Calculated properties

## reaction MoH2(EtCp)2(g) + 28/3 O3(g) → Mo(s) + 14 CO2(g) + 10 H2(g)
CCSD(T) with measured sublimation enthalpies results
enthalpy change of the reaction at 298 K: -72.77 eV

## reaction Ru(CH2CHCHCH2)(CO)3(g) + 11/2 O2(g) → Ru(s) + 7 CO2(g) + 3 H2(g)
ωB97M-V with measured sublimation enthalpies results
remark: this method missed its lab check
enthalpy change of the reaction at 298 K: -24.37 eV

## reaction Rh(Me-amd)(CO)2(g) + 5/4 O2(g) → Rh(s) + 2 HCN(g) + 3 CO(g) + CH4(g) + 3/2 H2O(g), Me-amd: N,N'-dimethylacetamidinate
ωB97M-V with measured sublimation enthalpies results
remark: this method missed its lab check
enthalpy change of the reaction at 298 K: -3.04 eV